At the r2SCAN meta-GGA level, an O atom (bonded to 2 In and 2 Ga; 3.03 Å from the defect) at an O vacancy holding two H (charge 0; as two H on metals; the missing O was bonded to 2 In, 1 Ga and 1 Zn; nearest metals Ga at 2.1 Å, In at 2.2 Å, Zn at 2.3 Å, In at 2.5 Å and Zn at 3.2 Å) in glassy InGaZnO4 (remark: such values missed their lab check; a learned potential made the glass) shows a ¹⁷O quadrupole coupling C_Q (eQV_zz/h) of -2.32 MHz and an EFG asymmetry parameter η of 0.33. According to HSE06 on r2SCAN geometries, an O atom (bonded to 1 In and 3 Zn at 2.00 to 2.19 Å) in amorphous In-Ga-Zn-O (In:Ga:Zn = 1:1:4) (quenched structure 2, no defects) (remark: such values missed their lab check; a learned potential made the glass) has a ¹⁷O quadrupole coupling C_Q (eQV_zz/h) of 2.23 MHz. According to r2SCAN meta-GGA, an O atom (bonded to 2 In and 1 Ga; 3.25 Å from the defect) at interstitial H (charge +1; as a hydroxyl; nearest metals In at 2.5 Å, In at 2.7 Å, Zn at 2.7 Å, In at 2.9 Å and In at 3.1 Å) in amorphous In-Ga-Zn-O (In:Ga:Zn = 10:1:1) (remark: such values missed their lab check; a learned potential made the glass) has a ¹⁷O quadrupole coupling C_Q (eQV_zz/h) of 4.77 MHz and an EFG asymmetry parameter η of 0.65. According to LAK on r2SCAN geometries, an O atom (bonded to 2 In and 1 Ga; 3.29 Å from the defect) at an O vacancy (charge 0; the missing O was bonded to 3 In; nearest metals In at 1.5 Å, In at 2.1 Å, In at 2.5 Å, Zn at 2.8 Å and Zn at 3.3 Å) in amorphous In-Ga-Zn-O (In:Ga:Zn = 4:2:3) (remark: such values missed their lab check; a learned potential made the glass) has a ¹⁷O quadrupole coupling C_Q (eQV_zz/h) of 3.91 MHz.